Calculated properties

Formula & Symmetry & Case & Theory & Remark & Result \\
\hline
the gas-phase addition MoO2Cl2 + BCl3 → MoO(BCl2O)Cl3 & - & - & CCSD(T)//ωB97X-D3(BJ) & not checked against measurements; part of the path wasn't followed, so the barrier may be higher; its basis overbinds saddles with such heavy atoms, so the barrier is probably too low & activation enthalpy ΔH‡ at 298 K relative to separated reactants (singlet pathway) 8.0 kJ mol⁻¹ \\
Rh4Al13 & C2/m & - & optB88-vdW//rev-vdW-DF2 & not checked against measurements & harmonic-level free energy change on formation from the elements at 200 °C -0.613 eV per atom; harmonic-level free energy change on formation from the elements at 300 °C -0.611 eV per atom; harmonic-level free energy change on formation from the elements at 400 °C -0.610 eV per atom \\
amorphous Al2O3 with 7.2 OH per nm² & - & reaction O-H* + HBpin → O-B(pin)* + H2 (HBpin = pinacolborane), 1.11 nm² cell, gas at 10 Pa & transition-state theory on rev-vdW-DF2//r2SCAN+rVV10 & this method missed its lab check on sticking probabilities; a higher saddle may lie on the way; includes a surface proton's move; one patch of a glass that a learned potential made; other bonds change too; the slab has a lower form & Arrhenius activation energy of the surface reaction starting from the adsorbed state at 250 °C 0.64 eV; log10 of the surface reaction rate constant relative to the adsorbed state, k in s⁻¹, T = 250 °C 6.5 \\
bare (110) face of tungsten & - & reaction Mo(NtBu)2(NMe2)2 → Mo(NtBu)2(NMe2)* + NMe2* (Mo(NtBu)2(NMe2)2 = bis(tert-butylimido)bis(dimethylamido)molybdenum) at a full inhibitor layer of aniline (bound by aniline → C6H6N* + ½ H2; 2.0 per nm²), 1.48 nm² cell, gas at 10 Pa & transition-state theory on optB88-vdW//r2SCAN+rVV10 & not checked against measurements; an unconfirmed saddle; the product can fall back, so it assumes a further step that takes 1 s; with estimated vibrations & log10 of net reaction events per site per second at 150 °C, disregarding competing reactions -16.7; log10 of net reaction events per site per second at 250 °C, disregarding competing reactions -17.3; log10 of net reaction events per site per second at 350 °C, disregarding competing reactions -17.6 \\
the reaction 3 Rh(C2H4)2Cp(g) + 8 SiH2I2(g) → Rh3Si4(s) + 3 CpH(g) + 4 SiI4(g) + 6 C2H4(g) + 13/2 H2(g) & - & - & optB88-vdW//rev-vdW-DF2 & this method missed its lab check, putting depositions too far uphill & ZPE-uncorrected reaction energy (electronic energies only) -4.31 eV; reaction free energy at 200 °C with each gas at 1 bar -9.38 eV; reaction free energy at 300 °C with each gas at 1 bar -10.37 eV; reaction free energy at 400 °C with each gas at 1 bar -11.35 eV \\
the reaction AlH3(N(CH3)3)* → AlH2(N(CH3)3)* + H* on Al-terminated θ-CuAl2(001) precovered with 15.7 Al per nm² & - & 1.46 nm² cell & harmonic transition-state theory on rev-vdW-DF2 & this method missed its lab check on clean surfaces' barriers; may be too fast, as any rise to the separated fragments isn't counted & log10 of the forward rate coefficient in s⁻¹ at 200 °C 11.6; log10 of the forward rate coefficient in s⁻¹ at 300 °C 11.8; log10 of the forward rate coefficient in s⁻¹ at 400 °C 12.0; log10 of the reactive sticking coefficient at 300 °C 0.0 \\
Heusler LuPd2In & Fm-3m, cubic & r2SCAN structure & r2SCAN + Boltzmann transport with a constant relaxation time & this method missed its lab check on Hall coefficients for a constant mean free path; the mean Hall coefficient's sign depends on the scattering that is assumed & ordinary RH (295 K, B → 0) 0.032 ×10⁻¹⁰ m³/C \\
isolated system of one neutral rubidium atom and one neutral lead atom & - & lowest electronic state found, classical scattering by the repulsive part of the potential, by centre-of-mass energy & scalar-relativistic MP2 & not checked against measurements & σm at 100 eV 5.76 Å²; σm at 300 eV 3.59 Å²; σm at 1000 eV 2.02 Å²; σm at 3000 eV 1.10 Å² \\
oxygen vacancy with incorporated hydrogen near the interface between amorphous HfO2 and the amorphous InGaZnO4 beneath it & - & 1.0 Å into the amorphous InGaZnO4 from interface 1 & hybrid DFT (HSE06) & one site in one model; includes a wider rearrangement of the stack; a lower structure may be missing; the passivant doesn't stay bonded at the defect; not checked against measurements & dissociation energy for release of a free H atom, defect charge q = +2 in both initial and final states 1.33 eV; energy required to remove the H atom to a free atom, with the Fermi level at the VBM of amorphous InGaZnO4 5.68 eV; energy gain on capture of a free H atom (positive if bound), Fermi level at the centre of the a-InGaZnO4 gap 4.37 eV; energy gain on capture of a free H atom (positive if bound), Fermi level at the a-InGaZnO4 conduction band minimum 3.06 eV \\
borophosphosilicate glass (BPSG) with 3 B and 2 P atoms per 14 Si atoms (Si28B6P4O75 cell) & - & reaction P-O + H2O → P-OH + H-O of one molecule with one P-O bond, at one 1.57 Å bond picked as typical, with the attacked P bonded to 4 O, and the leaving O to 1 P and 1 Si at an angle of 127° to the bond & PBE0-D3(BJ) on r2SCAN+rVV10 geometries & the same calculation in r2SCAN+rVV10 missed its lab check on reaction energies; the glass is a bond-switching model & reaction energy ΔE referenced to the isolated molecule and the bare glass, negative if favorable -0.32 eV \\
one V atom on free-standing monolayer h-BN with a four-atom hole (one N and its three neighbours) & - & - & r2SCAN+rVV10 & this method missed its lab check & binding energy at the global-minimum site with respect to the free atom, positive if bound 10.08 eV; relative energy of the deepest site (zero: V atom in its bulk) -5.17 eV; energy change from an adatom on the pristine sheet to the most stable site -9.42 eV \\
germanium (100) surface, initially bare with p(2×2) buckled dimers, after adsorption of 3.1 × 10¹⁴ HBr molecules/cm² & - & 1.28 nm² cell & HSE06//r2SCAN+rVV10 & r2SCAN+rVV10 missed its lab check on level shifts & E_HOMO of the slab's top half (vs. vacuum level) -6.04 eV; CBM of the slab's upper half vs. vacuum -4.26 eV \\
(101) face of alpha-cristobalite SiO2 carrying 4.9 hydroxyls per square nanometre as single silanols & - & surface O atom (bonded to H and Si, and to Ru of the adsorbate; level with the adsorbate-free surface's top heavy atom) beside the adsorbed product of the step O-H* + RuCp2 → O-Ru(C5H5)* + CpH, coverage 0.61 per nm² & r2SCAN+rVV10 & the product may have lower forms & bond distance R(O–H) 0.96 angstrom; bond distance R(O–Si) 1.66 angstrom; r(O_surf–Ru_ads) 2.30 angstrom \\
In-Ga-Zn oxide (amorphous, 1:3:2 metal atomic ratio) & - & Zn atom (neighbours O at 1.98, 2.07 and 2.14 Å; H at 1.86 Å; nearest metal Ga at 2.50 Å; 1.41 Å from the defect) at an O vacancy holding one H (charge -1; as H on metal; the missing O was bonded to 1 In, 1 Ga and 2 Zn; nearest metals Zn at 1.4 Å, Ga at 1.6 Å, Zn at 2.3 Å, In at 2.4 Å and Ga at 3.4 Å) & LAK ΔSCF on r2SCAN geometries & not checked against measurements; a learned potential made the glass; it may ionize in a larger cell; metals trap two of the electrons, and in HSE06 such forms are almost never as stable as charge +1; without the cell's charged background, about 0.2 eV higher per unit of positive charge & Zn 2p core-level binding energy shift relative to the Zn average in the defect-free film -0.45 eV \\
amorphous AlF3 model & - & ligand transfer F* + AlCl(CH3)2 → CH3* + AlFCl(CH3), which hands CH3 to a top Al atom (originally bonded to 5 F), 1.39 nm² cell & transition-state theory on r2SCAN+rVV10 & this method missed its lab check on barriers; a higher saddle may lie on the way; one site of one small amorphous model; the barrier may be largely the molecule's release from another site; the products lie above the transition state & base-10 logarithm of the forward rate constant in s⁻¹ at 150 °C, with the adsorbed state as the initial state -3.1; base-10 logarithm of the forward rate constant in s⁻¹ at 250 °C, with the adsorbed state as the initial state -0.1; base-10 logarithm of the forward rate constant in s⁻¹ at 350 °C, with the adsorbed state as the initial state 2.0 \\
B at the Σ7 (321)[-111] symmetric tilt grain boundary in bcc Mo & - & one solute atom per 0.93 nm² & DFT (r2SCAN) & not checked against measurements & ΔE_seg,FS of an interstitial solute from bulk Mo, no solute repositioning after cleavage (negative if bound) -2.12 eV \\
InGaZnO4 with an amorphous structure & - & Ga atom (bonded to 4 O; 3.16 Å from the defect) at interstitial H (charge -1; as a hydroxyl; nearest metals Ga at 2.5 Å, Ga at 2.7 Å, In at 2.8 Å, Ga at 3.2 Å and Zn at 3.2 Å) & DFT (r2SCAN) & such values missed their lab check; a learned potential made the glass; it may ionize in a larger cell; metals trap two of the electrons, and in HSE06 such forms are almost never as stable as charge +1; includes a lasting rearrangement of the glass & NQCC C_Q for Ga-71 21.0 MHz; quadrupolar asymmetry parameter ηQ 0.60 \\
an O vacancy near the interface of HfO2 on Si(001) & - & 5.3 Å into the amorphous HfO2 from interface 1, the upper (001) face of Si against HfO2, at a site bonded to 3 Hf, Fermi level at the VBM of Si, against O2 molecules & hybrid DFT (HSE06) & one site in one model; the defect moves or rebonds away from this site; not converged with the cell's size; a lower structure may be missing; not checked against measurements & defect formation energy in charge state +2 2.20 eV \\
prereaction complex for the insertion MoOCl4(g) + SiH2(g) → MoO(SiH2Cl)Cl3(g) & - & singlet & PBE0-D3(BJ)//ωB97X-D3(BJ) & not checked against measurements & enthalpy relative to the separated reactants at 298 K -109.6 kJ mol⁻¹ \\
fluorine incorporated in place of oxygen in an amorphous In-Zn-O network (In-to-Zn ratio of 1 to 1) & - & Fermi level at the conduction band minimum, against ½F2 and ½O2 & DD-PBE0 & a learned potential made the glass; not checked against measurements; the sites that gave a value needn't be typical; some sites trap no further electrons; some of its traps are shallow in r2SCAN, and may ionise in a larger cell & standard deviation of the formation energy over sites, charge state -1 1.16 eV \\
gaseous MoMeF2⁻ & - & quintet, anion of: difluoro(methyl)molybdenum & ωB97X-D3(BJ) & - & zero-point energy 1.002 eV; lowest harmonic wavenumber ν̃_min 45 cm-1; max. harmonic vib. freq. 3067 cm-1 \\
bare hexagonal La2O3(0001) & - & N atom (in C2H6N; bonded to 2 C, and to 2 La of the surface) of the adsorbed product of the step Hf(NMe2)4 → Hf(NMe2)3* + NMe2*, coverage 0.83 per nm² & HSE06 ΔSCF on r2SCAN+rVV10 geometries & not checked against measurements; the product may have lower forms; a little less sure, as it converged slowly & ΔEB(N 1s) vs. N bonded to 2 C and 1 Hf in Hf(NMe2)4(g) -1.06 eV \\
removal of one chlorine atom from an isolated Al(SiH3)Cl2 molecule to leave Al(SiH3)Cl & - & - & PBE0-D3(BJ)//ωB97X-D3(BJ) & not checked against measurements & bond dissociation energy D_0 4.86 eV \\
clean Si0.5Ge0.5(001)-(2×1) strained to Si (−2.0%) & - & reaction PH3(g) → PH2* + H* (dissociative adsorption) at the two atoms of one dimer (bare Ge and bare Ge), 2.36 nm² cell & transition-state theory on rev-vdW-DF2//r2SCAN+rVV10 & r2SCAN+rVV10 missed its lab check on barriers; one random arrangement of the alloy & log10 of the rate in s⁻¹ per unoccupied site for gas-phase reactant at 1 Torr crossing the barrier at 400 °C 1.3; log10 of the rate in s⁻¹ per unoccupied site for gas-phase reactant at 1 Torr crossing the barrier at 600 °C 1.6; log10 of the rate in s⁻¹ per unoccupied site for gas-phase reactant at 1 Torr crossing the barrier at 800 °C 1.8; log10 of the rate in s⁻¹ per unoccupied site for gas-phase reactant at 1 Torr crossing the barrier at 1000 °C 2.0 \\
gaseous Si(OH)2 & - & name: dihydroxosilicon & ωB97X-D3(BJ) & - & min. Si-O distance (centre to ligand) 1.646 angstrom; max. central atom-ligand distance d(Si-O) 1.666 angstrom; O–Si–O angle 99 degrees \\
gas-phase reaction Al(N(CH3)2)2(MeCp) → Al(cyclo[C(CH2)CHCHCHCH])(N(CH3)2) + HN(CH3)2 & - & - & optB88-vdW//PBE0-D3(BJ) & the same calculation in ωB97M-V missed its lab check on main-group barriers; the saddle lies below the separated products & activation enthalpy at 298 K (one step) 125.8 kJ mol⁻¹ \\
gaseous MnO & - & name: manganese monoxide & ωB97X-D3(BJ) & - & Mn–O distance 1.617 angstrom \\
AlEt2Cl adsorbed on bare Cu(111) & - & coverage 1.14 per nm², intact & vdW-DF2 & the same calculation in r2SCAN+rVV10 missed its lab check; counts from the monomer, though the vapour can be largely dimers & E_slab+ads − E_slab − E_ads,free -0.65 eV \\
Sn-substituted Pca2₁ Hf0.5Zr0.5O2, 6.25% of cation sites & - & stress-free, one quasi-random Hf15Zr15Sn2O64 cell & HSE06 on r2SCAN+rVV10 geometries & not checked against measurements & calculated electronic band gap (counting any defect levels) 5.41 eV \\
Si(001) with an overlayer of SiO2 (model 3) & - & Si atom (bonded to 3 Si at 2.35 to 2.41 Å; 0.0 Å from the defect's centre; 0.9 Å into the Si from the interface) at a Si dangling bond (backed by three Si) (charge 0; spin moment 1 μB; 0.9 Å into the Si from the interface) in a stack & hybrid DFT (HSE06) & one small model of the interface & silicon partial atomic charge (IAO scheme, ground state) -0.02 e \\
atomic Nb adsorbed on Si-terminated NbSi2(10-12) & - & - & rev-vdW-DF2 & this method missed its lab check; the surface itself rearranges & formation energy, Nb(s) reference 0.30 eV \\
a parallel bilayer of H-MoTe2 in AbA BcB stacking & - & at +4% biaxial strain, sites lettered from the bottom, anions in capitals & optB86b-vdW & not checked against measurements; sensitive to the choice of valence shells & interlayer distance between facing atomic planes 3.334 angstrom \\